DFT results

the reaction CH3C(CH3)N* → CH3C(CH2)N* + H* on Al-terminated NiAl(100) by optB88-vdW//rev-vdW-DF2 (remark: the same calculation in rev-vdW-DF2 missed its lab check) → intrinsic activation energy of the surface step, from the adsorbed reactant 0.89 eV
reaction Sc(N(CH3)2)3* → Sc(N(CH3)2)2* + N(CH3)2* on Al/Sc-terminated Al3Sc(111) precovered with 6.9 CH3 per nm², periodic surface cell of 2.03 square nanometres by r²SCAN+rVV10//rev-vdW-DF2 (remark: the same calculation in rev-vdW-DF2 missed its lab check on clean surfaces' barriers; getting through the layer probably has a higher barrier) → intrinsic activation energy of the surface step, from the adsorbed reactant 0.67 eV, ETS − E(gas-phase reactant) -0.63 eV